Crystal & Functional & Remark & Thermochemical onset at 0 K [eV] \\
\hline
the gas-phase dissociative electron attachment e⁻ + Si(nPr)Cl3 → Si(nPr)Cl2⁻ + Cl & CCSD(T)//ωB97X-D3(BJ) & not checked against measurements & 2.56 \\